Simulation summary

| Compound | System | Theory | Remark | Axial hyperfine parameter b of ⁹¹Zr (defined by A∥ = a + 2b) [MHz] |
|---|---|---|---|---|
| monoclinic zirconia | $\mathrm{O_{i}}$, charge +1, spin 1/2, about C1 symmetry, nucleus: Zr with 8 O at 2.07 to 2.59 Å, 2.59 Å from the atom with the most spin | r2SCAN on HSE06 geometries | this charge is never the stable one; the isotropic part lacks core polarization; in a test radical the isotropic part was over 25% off the all-electron value | 0.10 |